[r2SCAN+D3(BJ)] γ-InSe in R3m, sheet, 1 layer: cleaving energy = 0.3 J/m²
[BEEF-vdW] MgHf₃N (110) surface in Cmcm, 12.5 Å thick film: calculated VBM–CBM gap = 0.0 eV
[r²SCAN] Zn₅Se₄Te in Cm: cell length a = 7.041 Å, unit cell dimension b = 20.36 Å, unit-cell parameter c = 4.073 Å
[HSE06+D3(BJ)] HfS₃ in P2₁/m, sulfur-site antimony (site 3 of 3), 1/24 substitution: calculated maximum gap around the Fermi energy = 0.553 eV, calculated ε(lowest unoccupied) − ε(highest occupied) = 0.553 eV, net spin magnetisation per cell = 1 μB, maximum spin magnetic moment on a single atom = 0.313 μB; vs observed: undoped HfS3 (ZrSe3 type, P21/m): optical gap = 2.8 eV (optical absorption)
[r²SCAN] Fe2Ir in C2/m, (001) surface, 5.8 Å film: electron work function = 4.8 eV
[r²SCAN] AlB2-type MgB₂ in P6/mmm, magnesium-site ruthenium, 1/18 substitution: N(E) within ~0.4 eV of EF = 0.215 states/eV per atom
[HISS+SOC] In₂Au₂Sn in P2₁/m: N(E) within ~0.2 eV of EF = 0.267 states/eV per atom
[GAM] MoNi₂, (001)-oriented film, ~8 Å slab cut parallel to {0001} of the hexagonal parent structure, with Pt occupying the outermost Ni sites: N(E) within ~0.2 eV of EF = 0.803 states/eV per atom
[r²SCAN] Sr₄Zn₄Bi₃AsF₄ in I4mm: mixing enthalpy with respect to P4/nmm SrZnBiF and P4/nmm SrZnAsF = 11.29 meV per atom
[PBEsol] Ba₃SiO in Imma, neutral barium vacancy (site 1 of 2), 30-atom simulation cell (remark: doubtful: the moment doesn't fit the electron count, so bands are partly filled on this k-mesh): net spin magnetisation per cell = 0.800 μB, maximum spin magnetic moment on a single atom = 0.146 μB
[LDA] MgCd2ZnTe4 in Pm, Sb substituting for Zn, 1 in 4 (remark: doubtful: it includes the strain energy of another functional's geometry): ΔE_sub = 2.0 eV
[r²SCAN] Ti₆CSb₂ (111) surface in Fm3̄m, 9.6 Å thick film: electron work function = 4.0 eV
[r2SCAN+SOC] Au₃Ag in I4/mmm: calculated VBM–CBM gap = 0.0 eV
[r2SCAN+D4] Ca₂Mg₃Ga in R3̄m, neutral gallium-on-magnesium antisite, 24-atom host supercell, chemical potentials taken from the elemental phases (remark: doubtful: it includes the strain energy of another functional's geometry): ΔEf = -0.6 eV
[PBEsol] RuIr₃ in C2/m, iridium-site gold (site 3 of 3), 1/24 substitution: ΔE_sub = 1.3 eV
[HSEsol] Ir₆Al₂B, (111)-oriented film, approximately 9 Å thick, indexed in the unit cell of the ordered structure: calculated VBM–CBM gap = 0.0 eV
[HSE06] Th₂Pd₂In in P4/mbm, neutral thorium-on-indium antisite, 30-atom simulation cell: N(E) within ~0.4 eV of EF = 0.629 states/eV per atom
[r²SCAN] wolframite-type MgWO₄, oxygen-site bromine (next to 1 W), 1/16 substitution: ΔE_sub = 5.1 eV
[HSE06] Y₂AuIn₈ in P4/mmm, neutral interstitial carbon, 33-atom simulation cell: N(E) within ~0.4 eV of EF = 0.350 states/eV per atom
[LAK] beta-W-type Nb₃In: N(E) within ~0.4 eV of EF = 1.290 states/eV per atom
[optB88-vdW] Au₄MgIn₇ in Fd3̄m, two widely spaced dopants: N(E) within ~0.4 eV of EF = 0.344 states/eV per atom
[LDA] In₃AlAs₄ in R3m, neutral arsenic vacancy (site 6 of 8), 48-atom simulation cell (remark: doubtful): net spin magnetisation per cell = 0.340 μB, maximum spin magnetic moment on a single atom = 0.077 μB
[vdW-DF-cx+SOC] Na₂MnH₆ in Fm3̄m (remark: doubtful): hole conductivity effective mass (directional harmonic mean) = 1.031 m₀
[DD-r2SCANH] SnS₂ in Fd3̄m, tin-site iron, 6.25% Fe doping: calculated ε(lowest unoccupied) − ε(highest occupied) = 2.128 eV, net spin magnetisation per cell = 2 μB, maximum spin magnetic moment on a single atom = 2.514 μB